DFT results

Sr3BN3 (space group #123) by r²SCAN => isochoric specific heat at 298 K 0.441 J/(g K)